Simulation summary

Calculations on a pair made of a zirconium-on-hafnium substitution and a scandium-on-hafnium substitution in HfO2 (hafnium dioxide) in No. 29 (charge 0, spin 1/2, about C1 symmetry, nucleus: Hf with 7 O at 2.03 to 2.24 Å, 2.24 Å from the atom with the most spin) with PBEsol on HSE06 geometries (remark: the electron may be partly the host's own) yield a net spin on the atom (in its Voronoi cell) of -0.008 electrons.
Calculations on Sn on Ga's site next to a vacancy of Ga in wurtzite GaN in P63mc (charge +1, spin 3/2, about Cs symmetry, nucleus: Sn with 4 N at 1.99 to 2.08 Å, part of the defect, 4.67 Å from the atom with the most spin) with PBEsol on HSE06 geometries (remark: the ground state is unsure) yield a net spin on the atom (in its Voronoi cell) of -0.001 electrons.
With DD-PBE0 on HSE06 geometries, we obtain for a pair made of a titanium-on-silicon substitution and a nitrogen-on-carbon substitution in 4H-carborundum (4H polytype, charge 0, spin 1/2, on the hexagonal site of C and the quasi-cubic site of Si, about Cs symmetry, nucleus: Si with 4 C at 1.85 to 1.91 Å, 3.22 Å from the atom with the most spin, mean of 2 alike) a net spin on the atom (in its Voronoi cell) of 0.007 electrons.
Calculations on Tc on Sn's site in rutile SnO2 in P42/mnm (charge +2, spin 1/2, about D2h symmetry, nucleus: Sn with 6 O at 2.04 to 2.17 Å, 3.76 Å from the atom with the most spin, mean of 4 alike) with HSE yield a net spin on the atom (in its Voronoi cell) of 0.003 electrons, a net s spin on the atom (in its PAW sphere) of 0.001 electrons, a net p spin on the atom (in its PAW sphere) of 0.002 electrons and a net d spin on the atom (in its PAW sphere) of 0.002 electrons.
With DD-PBE0 on HSE06 geometries, we obtain for a pair made of a zinc-on-gallium substitution and a magnesium-on-gallium substitution in cubic gallium(III) phosphide (charge -1, spin 1/2, about Cs symmetry, nucleus: P with 2 Ga at 2.32 Å, 1 Zn at 2.36 Å and 1 Mg at 2.52 Å, with the most spin) (remark: probably depends on the cell's size) a net spin on the atom (in its Voronoi cell) of 0.242 electrons.
Calculations on a pair made of a tantalum-on-hafnium substitution and an aluminum-on-hafnium substitution in ordered Hf0.5Zr0.5O2 in No. 7 (polar orthorhombic phase, Hf and Zr in alternate (001) planes, charge +1, spin 1/2, about C1 symmetry, nucleus: Hf with 7 O at 2.02 to 2.47 Å, 2.47 Å from the atom with the most spin) with DD-PBE0 on HSE06 geometries yield a net spin on the atom (in its Voronoi cell) of -0.006 electrons.
Calculations on Sc on Zr's site next to Ta on Zr's site in monoclinic ZrO2 in P21/c (charge +1, spin 1/2, about C1 symmetry, nucleus: O with 3 Zr at 2.06 to 2.16 Å, 2.73 Å from the atom with the most spin) with r²SCAN on HSE06 geometries yield a net spin on the atom (in its Voronoi cell) of 0.046 electrons.
With PBEsol on HSE06 geometries, we obtain for Au on Si's site next to Se on Si's site in diamond cubic Si in Fd-3m (charge +1, spin 1, about C3v symmetry, nucleus: Si with 4 Si at 2.33 to 2.36 Å, 3.74 Å from the atom with the most spin, mean of 3 alike) (remark: the ground state is unsure) a net spin on the atom (in its Voronoi cell) of 0.011 electrons.
Calculations on S on O's site next to interstitial Cu in α-quartz SiO2 in P3221 (charge 0, spin 1/2, about C1 symmetry, nucleus: Si with 3 O at 1.63 to 1.66 Å, 1 Cu at 2.26 Å and 1 S at 2.42 Å, 2.26 Å from the atom with the most spin) with DD-PBE0 on HSE06 geometries (remark: this charge is never the stable one) yield a net spin on the atom (in its Voronoi cell) of 0.222 electrons.